Simulation summary

## a-InGaZnO₄ obtained at a quenching rate of 270 K ps⁻¹, O atom (neighbours Ga at 1.88 Å (which has 3 O), Zn at 2.05 Å (5 O), Zn at 2.10 Å (4 O), In at 2.17 Å (6 O); 2.9 Å from the defect) at an O vacancy (charge +1; the missing O was bonded to 1 In, 1 Ga and 2 Zn; nearest metals Ga at 1.6 Å, Zn at 2.1 Å, In at 2.3 Å, Zn at 2.7 Å and Ga at 3.4 Å)
DFT-r2SCAN results
remark: not checked against measurements; a learned potential made the glass; the structure isn't a minimum in HSE06; this form is never the stable one in HSE06
isotropic ¹⁷O hyperfine coupling: -35.5 MHz
principal ¹⁷O hyperfine value (smallest in size): -23.1 MHz
principal ¹⁷O hyperfine value (middle in size): -23.3 MHz
principal ¹⁷O hyperfine value (largest in size): -60.2 MHz

## amorphous InGaZnO_x (In/Ga/Zn molar ratio 4/1/1), O atom (neighbours Ga at 1.95 Å (which has 4 O), Zn at 1.99 Å (4 O), In at 2.22 Å (4 O), In at 2.27 Å (6 O); 2.79 Å from the defect) at an O vacancy (charge +1; the missing O was bonded to 4 In; nearest metals In at 1.8 Å, In at 2.1 Å, In at 2.2 Å, In at 2.6 Å and In at 3.6 Å)
LAK on r2SCAN geometries results
remark: not checked against measurements; a learned potential made the glass; this form is never the stable one in HSE06
isotropic ¹⁷O hyperfine coupling: -62.4 MHz
principal ¹⁷O hyperfine value (smallest in size): -49.4 MHz
principal ¹⁷O hyperfine value (middle in size): -49.6 MHz
principal ¹⁷O hyperfine value (largest in size): -88.2 MHz

## amorphous InGaZnO_x (In/Ga/Zn molar ratio 1/1/4), O atom (neighbours Zn at 1.98 Å (which has 4 O), Zn at 2.00 Å (4 O), Zn at 2.01 Å (3 O), Zn at 2.09 Å (4 O); 2.47 Å from the defect) at an O vacancy (charge +1; the missing O was bonded to 3 Zn; nearest metals Zn at 1.9 Å, Zn at 1.9 Å, Zn at 2.5 Å, Zn at 3.0 Å and Zn at 3.0 Å)
HSE06 on r2SCAN geometries results
remark: not checked against measurements; a learned potential made the glass; it may ionize in a larger cell; this form is never the stable one in HSE06
isotropic ¹⁷O hyperfine coupling: -83.1 MHz
principal ¹⁷O hyperfine value (smallest in size): -77.9 MHz
principal ¹⁷O hyperfine value (middle in size): -78.3 MHz
principal ¹⁷O hyperfine value (largest in size): -93.3 MHz

## amorphous InGaZnO_x (In/Ga/Zn molar ratio 3/1/1), O atom (neighbours In at 2.14 Å (which has 5 O), In at 2.22 Å (5 O), In at 2.32 Å (4 O), In at 2.33 Å (6 O); 2.74 Å from the defect) at an O vacancy (charge +1; the missing O was bonded to 1 In and 3 Zn; nearest metals In at 2.1 Å, Zn at 2.2 Å, Zn at 2.5 Å, Zn at 2.7 Å and Zn at 3.3 Å)
LAK on r2SCAN geometries results
remark: not checked against measurements; a learned potential made the glass; it may ionize in a larger cell; this form is never the stable one in HSE06
isotropic ¹⁷O hyperfine coupling: -113 MHz
principal ¹⁷O hyperfine value (smallest in size): -105 MHz
principal ¹⁷O hyperfine value (middle in size): -105 MHz
principal ¹⁷O hyperfine value (largest in size): -129 MHz

## am-Ga₂O₃, O atom (neighbours Ga at 1.89 Å (which has 3 O), Ga at 1.91 Å (5 O), Ga at 2.22 Å (5 O), Ga at 2.32 Å (5 O); 3.08 Å from the defect) at an O vacancy holding one H (charge 0; as H on metal; the missing O was bonded to 3 Ga; nearest metals Ga at 1.7 Å, Ga at 1.8 Å, Ga at 2.1 Å, Ga at 3.4 Å and Ga at 3.4 Å)
LAK on r2SCAN geometries results
remark: not checked against measurements; a learned potential made the glass; this form is never the stable one in HSE06
isotropic ¹⁷O hyperfine coupling: -41.1 MHz
principal ¹⁷O hyperfine value (smallest in size): -27.2 MHz
principal ¹⁷O hyperfine value (middle in size): -27.5 MHz
principal ¹⁷O hyperfine value (largest in size): -68.7 MHz

## amorphous InGaZnO_x (In/Ga/Zn molar ratio 2/1/1), O atom (neighbours Ga at 1.93 Å (which has 4 O), In at 2.16 Å (5 O), In at 2.25 Å (6 O), In at 2.38 Å (4 O); 2.67 Å from the defect) at an O vacancy (charge +1; the missing O was bonded to 3 In and 1 Zn; nearest metals In at 1.4 Å, In at 2.5 Å, In at 2.6 Å, Zn at 2.6 Å and Zn at 3.6 Å)
HSE06 on r2SCAN geometries results
remark: not checked against measurements; a learned potential made the glass; it may ionize in a larger cell; this form is never the stable one in HSE06
isotropic ¹⁷O hyperfine coupling: -122 MHz
principal ¹⁷O hyperfine value (smallest in size): -112 MHz
principal ¹⁷O hyperfine value (middle in size): -113 MHz
principal ¹⁷O hyperfine value (largest in size): -140 MHz

## amorphous InGaZnO_x (In/Ga/Zn molar ratio 1/3/6), O atom (neighbours Ga at 1.81 Å (which has 3 O), Ga at 1.83 Å (3 O), Zn at 2.04 Å (4 O); 2.63 Å from the defect) at an O vacancy holding one H (charge 0; as H on metal; the missing O was bonded to 1 Ga and 3 Zn; nearest metals Ga at 1.8 Å, Zn at 1.9 Å, Zn at 2.2 Å, Zn at 2.7 Å and Zn at 3.3 Å)
LAK on r2SCAN geometries results
remark: not checked against measurements; a learned potential made the glass; this form is never the stable one in HSE06
isotropic ¹⁷O hyperfine coupling: -40.7 MHz
principal ¹⁷O hyperfine value (smallest in size): -29.2 MHz
principal ¹⁷O hyperfine value (middle in size): -29.3 MHz
principal ¹⁷O hyperfine value (largest in size): -63.7 MHz

## amorphous InGaZnO_x (In/Ga/Zn molar ratio 5/1/3), O atom (neighbours Ga at 1.83 Å (which has 3 O), In at 2.13 Å (5 O), In at 2.31 Å (5 O); 2.75 Å from the defect) at an O vacancy (charge +1; the missing O was bonded to 1 Ga and 2 Zn; nearest metals Ga at 1.8 Å, Zn at 2.0 Å, Zn at 2.2 Å, In at 2.9 Å and Ga at 3.4 Å)
HSE06 on r2SCAN geometries results
remark: not checked against measurements; a learned potential made the glass; this form is never the stable one in HSE06
isotropic ¹⁷O hyperfine coupling: -28.4 MHz
principal ¹⁷O hyperfine value (smallest in size): -17.2 MHz
principal ¹⁷O hyperfine value (middle in size): -17.9 MHz
principal ¹⁷O hyperfine value (largest in size): -50.2 MHz

## amorphous Ga-Zn oxide (Ga:Zn = 5:1), O atom (neighbours Ga at 1.84 Å (which has 5 O), Ga at 1.85 Å (3 O), Zn at 2.04 Å (5 O); 3.39 Å from the defect) at an O vacancy holding two H (charge +1; as H2; the missing O was bonded to 3 Ga; nearest metals Ga at 1.7 Å, Ga at 2.6 Å, Ga at 2.8 Å, Ga at 2.9 Å and Ga at 3.4 Å)
DFT-r2SCAN results
remark: not checked against measurements; a learned potential made the glass; this form is never the stable one in HSE06
isotropic ¹⁷O hyperfine coupling: -65.2 MHz
principal ¹⁷O hyperfine value (smallest in size): -51.8 MHz
principal ¹⁷O hyperfine value (middle in size): -52.3 MHz
principal ¹⁷O hyperfine value (largest in size): -91.6 MHz

## amorphous Ga-Zn oxide (Ga:Zn = 1:2), O atom (neighbours Zn at 1.92 Å (which has 3 O), Zn at 1.93 Å (4 O), Zn at 1.96 Å (4 O), Zn at 2.05 Å (5 O); 3.56 Å from the defect) at an O vacancy (charge +1; the missing O was bonded to 1 Ga and 3 Zn; nearest metals Zn at 2.0 Å, Zn at 2.1 Å, Zn at 2.3 Å, Zn at 3.0 Å and Ga at 3.0 Å)
LAK on r2SCAN geometries results
remark: not checked against measurements; a learned potential made the glass; this form is never the stable one in HSE06
isotropic ¹⁷O hyperfine coupling: -36.2 MHz
principal ¹⁷O hyperfine value (smallest in size): -27.7 MHz
principal ¹⁷O hyperfine value (middle in size): -27.8 MHz
principal ¹⁷O hyperfine value (largest in size): -53.0 MHz

## amorphous Ga-Zn oxide (Ga:Zn = 1:1), O atom (neighbours Ga at 1.85 Å (which has 4 O), Ga at 1.86 Å (4 O), Ga at 1.88 Å (4 O); H at 2.22 Å; 2.22 Å from the defect) at interstitial H (charge 0; as H on metal; nearest metals Zn at 1.8 Å, Ga at 2.6 Å, Ga at 2.7 Å, Ga at 2.8 Å and Ga at 2.9 Å)
HSE06 on r2SCAN geometries results
remark: a learned potential made the glass; this form is never the stable one in HSE06
isotropic ¹⁷O hyperfine coupling: -28.5 MHz
principal ¹⁷O hyperfine value (smallest in size): -17.6 MHz
principal ¹⁷O hyperfine value (middle in size): -17.6 MHz
principal ¹⁷O hyperfine value (largest in size): -50.4 MHz

## amorphous In-Ga oxide (In:Ga = 1:2), O atom (neighbours Ga at 1.84 Å (which has 3 O), Ga at 1.88 Å (4 O), Ga at 2.01 Å (5 O); 3.0 Å from the defect) at an O vacancy (charge +1; the missing O was bonded to 3 Ga; nearest metals Ga at 2.0 Å, Ga at 2.1 Å, Ga at 2.4 Å, Ga at 2.8 Å and Ga at 3.3 Å)
HSE06 on r2SCAN geometries results
remark: not checked against measurements; a learned potential made the glass; this form is never the stable one in HSE06
isotropic ¹⁷O hyperfine coupling: -42.2 MHz
principal ¹⁷O hyperfine value (smallest in size): -33.9 MHz
principal ¹⁷O hyperfine value (middle in size): -34.4 MHz
principal ¹⁷O hyperfine value (largest in size): -58.3 MHz

## amorphous InGaZnO_x (In/Ga/Zn molar ratio 2/1/2), O atom (neighbours Ga at 1.95 Å (which has 5 O), Zn at 1.99 Å (3 O), Zn at 2.10 Å (6 O), Zn at 2.25 Å (5 O); 3.06 Å from the defect) at an O vacancy holding one H (charge 0; as H on metal; the missing O was bonded to 2 In and 2 Zn; nearest metals Zn at 1.9 Å, In at 2.1 Å, In at 2.3 Å, Zn at 2.4 Å and Ga at 2.7 Å)
HSE06 on r2SCAN geometries results
remark: not checked against measurements; a learned potential made the glass; it may ionize in a larger cell; this form is never the stable one in HSE06
isotropic ¹⁷O hyperfine coupling: -79.0 MHz
principal ¹⁷O hyperfine value (smallest in size): -62.0 MHz
principal ¹⁷O hyperfine value (middle in size): -62.0 MHz
principal ¹⁷O hyperfine value (largest in size): -112 MHz

## amorphous In-Ga-Zn oxide (In:Ga:Zn = 1:3:2), O atom (neighbours Zn at 1.90 Å (which has 4 O), Zn at 1.90 Å (5 O), Zn at 1.98 Å (4 O), Ga at 2.26 Å (5 O); 3.98 Å from the defect) with the most spin in its sphere at interstitial H (charge 0; as H on metal; nearest metals Zn at 1.6 Å, In at 2.2 Å, Ga at 2.5 Å, Ga at 3.1 Å and Ga at 3.2 Å)
HSE06 on r2SCAN geometries results
remark: a learned potential made the glass; the structure isn't a minimum in HSE06; this form is never the stable one in HSE06
isotropic ¹⁷O hyperfine coupling: -14.4 MHz
principal ¹⁷O hyperfine value (smallest in size): 24.5 MHz
principal ¹⁷O hyperfine value (middle in size): 24.8 MHz
principal ¹⁷O hyperfine value (largest in size): -92.6 MHz

## a-Ga-Zn-O (cation ratio Ga:Zn = 1:5), O atom (neighbours Zn at 1.96 Å (which has 4 O), Zn at 1.98 Å (4 O), Zn at 1.98 Å (4 O), Zn at 2.07 Å (4 O); 2.46 Å from the defect) with the most spin in its sphere at interstitial H (charge 0; as H on metal; nearest metals Zn at 1.7 Å, Zn at 1.8 Å, Zn at 3.1 Å, Zn at 3.3 Å and Ga at 3.3 Å)
HSE06 on r2SCAN geometries results
remark: a learned potential made the glass; the structure isn't a minimum in HSE06; this form is never the stable one in HSE06
isotropic ¹⁷O hyperfine coupling: -27.0 MHz
principal ¹⁷O hyperfine value (smallest in size): 14.0 MHz
principal ¹⁷O hyperfine value (middle in size): 15.0 MHz
principal ¹⁷O hyperfine value (largest in size): -112 MHz

## a-In-Zn-O (cation ratio In:Zn = 1:3), O atom (neighbours Zn at 1.97 Å (which has 4 O), Zn at 2.03 Å (4 O), In at 2.19 Å (5 O), In at 2.39 Å (6 O); H at 2.18 Å; 2.18 Å from the defect) at interstitial H (charge 0; as H on metal; nearest metals Zn at 1.7 Å, Zn at 1.9 Å, In at 2.1 Å, In at 2.7 Å and Zn at 3.1 Å)
LAK on r2SCAN geometries results
remark: a learned potential made the glass; the structure isn't a minimum in HSE06; this form is never the stable one in HSE06
isotropic ¹⁷O hyperfine coupling: -44.0 MHz
principal ¹⁷O hyperfine value (smallest in size): -21.8 MHz
principal ¹⁷O hyperfine value (middle in size): -21.9 MHz
principal ¹⁷O hyperfine value (largest in size): -88.4 MHz